Calculated properties

NH$_{2}$/NH-terminated β-Si$_{3}$N$_{4}$(0001) (6.0 NH$_{2}$/nm², 6.0 NH/nm²), etch step (*N)2(*NH)ZrF + HF(g) + H2O(g) → (*N)2ZrF2···*NH2 + H2O(g) (HF adding across the Zr-N back bond (to *NH), with H2O as the proton's relay; Zr in place of the reacting Si atom; the site also has a dative bond to *NH), in-plane cell area of 1.50 nm²; rev-vdW-DF2//r2SCAN+rVV10 (remark: r2SCAN+rVV10 missed its lab check on barriers; a proton is already shared or passed in the adsorbed state); E(TS) − E(adsorbed reactants) 0.60 eV
OH-terminated amorphous SiO$_{2}$ (4.1 OH/nm²), reaction O-H* + O-Sb(NMe2)2* → (O)2Sb(NMe2)* + HNMe2 (later ligand exchange; following O-H* + Sb(NMe2)3 → O-Sb(NMe2)2* + HNMe2; the grafted Sb is bonded to one O of the surface), surface supercell of 1.45 nm²; ωB97M-V//r2SCAN+rVV10 with a CCSD(T) cluster correction (remark: r2SCAN+rVV10 missed its lab check on barriers; may be largely strain; one patch of a glass that a learned potential made); E$_{a}$ 0.29 eV; backward barrier from the adsorbed products 0.27 eV; overall energy barrier including desorption (largest rise from any state to a later one) 0.91 eV